DFT results

LDA run on Ni (nickel) (Fm-3m), uniaxial strain ∥ [111]: -1.5% finished: net spin moment = 0.57 Bohr magnetons per atom [lab value: unstrained Ni (fcc, Fm-3m): saturation moment per atom = 0.6 μB]